Computed values

AgMnTe2Tl in F222, at 1.5 GPa / DFT-HSE06 / net moment: 0.00 μB per atom
MnS2 in P63mc, up-down-up-down spin configuration / DFT-HSE06 / net moment: 0.00 μB per atom
Fe5Mn3 in I4/mmm / DFT-r2SCAN / net moment: 1.95 μB per atom
Fe3Pt in Pm-3n, parallel spin configuration / DFT (LDA) / net moment: 2.05 μB per atom [expt.: Fe3Pt (Cu3Au (L1_2) type, ordered, Pm-3m): saturation moment per atom = 2.2 μB (extrapolated to 0 K, magnetization)]
GdNSc2Zn in P4/mmm / TM / net moment: 1.49 μB per atom
FeLa2Rh4Sb3 in P-4m2, lattice fixed to that of La2Rh4FeAs3 / rMGGAC / net moment: 0.31 μB per atom
Fe5Si in Cmmm / DFT-r2SCAN / net moment: 1.92 μB per atom
Ge8H24N6NiO4 in P-1 / HSE06+SOC / net moment: 0.05 μB per atom